DFT results

r²SCAN run on Ga₂Al₂SbPAs₂ in C2, No. 5 finished: energy relative to the Fmm2 ordering = 8.653 meV per atom